{"formula": "Si2N2O", "sg": "Cmc21", "xc": "PBE0@PBE", "calculated band gap [eV]": 7.3}
{"formula": "TiSnSi2O8", "sg": "P3m1, No. 156", "xc": "PBE", "remark": "doubtful", "hole mass (harmonic mean over directions) [m_e]": 1.674}
{"formula": "WMo6(0 0 1)", "sg": "C2/m, No. 12", "case": "5.2 Å film", "xc": "r2SCAN", "remark": "doubtful: it includes the strain energy of another functional's geometry", "surface energy [J/m2]": 3.3}
{"formula": "zinc blende HfC(1 1 0)", "sg": "F-43m, No. 216", "case": "3.6 Å film", "xc": "PBEsol", "calculated smallest direct gap [eV]": 0.716}
{"formula": "Ag3In2BiO6(0 1 0)", "sg": "C2/m, No. 12", "case": "5.1 Å film", "xc": "PBEsol+D3(BJ)", "remark": "doubtful: it includes the strain energy of another functional's geometry", "surface energy [J/m2]": 1.3}
{"formula": "Cs2Tl2Cl3F3", "sg": "R3m, No. 160", "xc": "PBEsol", "electron effective mass [m_e]": 0.59}
{"formula": "Ge2Al2S5", "sg": "P-3m1", "case": "sheet, 2 layers", "xc": "rev-vdW-DF2", "remark": "doubtful", "work function [eV]": 5.5}
{"formula": "Cs2IBr", "sg": "I4/mmm, No. 139", "case": "tellurium incorporated on the bromine sublattice, under -0.8% of biaxial strain in the (001) plane, 1 in 8", "xc": "r2SCAN+rVV10", "net spin moment of the cell [μB]": 1, "largest spin moment on one atom [μB]": 0.427}
{"formula": "Sr3As4", "sg": "Fdd2", "case": "(010) surface, 8.9 Å film", "xc": "HSE06@PBE", "calculated smallest direct gap [eV]": 1.342}
{"formula": "hexagonal CdS", "case": "tellurium incorporated on the sulfur sublattice, 1 in 24", "xc": "MACE-MPA-0 (machine-learned potential)", "substitution energy [eV]": 0.6}
{"formula": "TaWS2Se2", "sg": "P3m1, No. 156", "xc": "vdW-DF-C09", "density of states within about 0.4 eV of the Fermi level [states/eV per atom]": 0.352}
{"formula": "YCI", "sg": "C2/m", "case": "sheet, 2 layers", "xc": "PBE+rVV10L", "work function [eV]": 4.4}
{"formula": "GaAlNAs", "sg": "P3m1, No. 156", "case": "cadmium incorporated on the aluminum sublattice, under -1% of biaxial strain in the (0001) plane (on the ordered crystal's own axes), 1 in 9", "xc": "PBEsol", "lattice constant a [Å]": 3.525, "lattice constant c [Å]": 6.094, "mean distance from the doped site to its nearest neighbour [Å]": 2.162, "change in volume per atom [%]": 1.396}
{"formula": "MoVS4", "sg": "Pmma", "case": "sheet, 2 layers", "xc": "PBE+D3(BJ)", "work function [eV]": 6.0}
{"formula": "TiO2(B)", "sg": "C2/m, No. 12", "case": "(1 0 0) facet, 17.5 Å film", "xc": "Buckingham (force field)", "surface energy [J/m2]": 1.2, "lab value": "TiO2 (rutile, P42/mnm): mean surface energy = 2.2 J/m² (calorimetry)"}
{"formula": "Li9Bi2Sb(0 0 1)", "sg": "Immm, No. 71", "case": "14.0 Å film", "xc": "HSE06@PBE", "electron affinity [eV]": 2.8}
{"formula": "B4AlSb3As2", "sg": "Imm2", "xc": "PBE", "formation energy [eV/atom]": 0.3}
{"formula": "CdZn3S2Se2", "sg": "P3m1, No. 156", "xc": "Stillinger-Weber (force field)", "shear modulus (Hill average) [GPa]": 31.73, "Young's modulus (Hill average) [GPa]": 83.28, "elastic constant C11 [GPa]": 118.4, "elastic constant C12 [GPa]": 53.41, "elastic constant C13 [GPa]": 49.44, "elastic constant C33 [GPa]": 123.6}
{"formula": "SnSiGe8C2", "sg": "Cm, No. 8", "xc": "PET-OMat-S (machine-learned potential)", "volume [Å³/atom]": 20}
{"formula": "BiSbSTe2", "sg": "Pm, No. 6", "xc": "PBE0@PBE", "calculated smallest direct gap [eV]": 1.181}
{"formula": "Al", "sg": "Fm-3m", "xc": "LDA", "bulk modulus [GPa]": 83, "lab value": "bulk modulus = 75 GPa (pure, soft)"}
{"formula": "MgSc2S4", "sg": "Fd-3m", "case": "neutral Sc-on-Mg antisite, 28-atom cell, from the pure elements", "xc": "r2SCAN", "formation energy [eV]": -0.2}
{"formula": "CuSe", "sg": "Pmmn", "case": "sheet, 4 layers", "xc": "r2SCAN+rVV10", "work function [eV]": 5.1}
{"formula": "K5Te3", "sg": "P-1, No. 2", "case": "arsenic incorporated on the tellurium sublattice (10-fold site), 1 in 12", "xc": "revPBE", "remark": "doubtful: the moment doesn't fit the electron count, so bands are partly filled on this k-mesh", "net spin moment of the cell [μB]": 2, "largest spin moment on one atom [μB]": 1.350}